Simulation summary

According to PBEsol, monoclinic titanium vanadium oxide (Ti3VO8) in Cm, #8 has a lattice constant a of 12.08 Å, a lattice constant b of 3.718 Å, a lattice constant c of 6.501 Å, a density of 3.838 g/cm³, a mean distance to the nearest neighbour of 1.837 Å and a β of the conventional cell of 107.0 °.